- Ge, S(Ge)–O(i) complex, at the measured lattice, charge +1, spin 1/2, about C1 symmetry, nucleus: Ge with 4 Ge at 2.44 to 2.45 Å, 6.11 Å from the atom with the most spin: r2SCAN on HSE06 geometries (remark: the isotropic part lacks core polarization) isotropic ⁷³Ge hyperfine constant -16.4 MHz, b(⁷³Ge) (hyperfine tensor with A∥ = a + 2b) -0.97 MHz
- α-quartz GeO2 (P3121), Al on Ge's site next to Hf on Ge's site, charge 0, spin 1/2, about C1 symmetry, nucleus: Ge with 4 O at 1.73 to 1.75 Å, 3.62 Å from the atom with the most spin: HSE06 hybrid DFT (remark: HSE06, which gave the structure, may spread the hole too far; the isotropic part lacks core polarization) isotropic ⁷³Ge hyperfine constant 7.23 MHz, b(⁷³Ge) (hyperfine tensor with A∥ = a + 2b) -0.11 MHz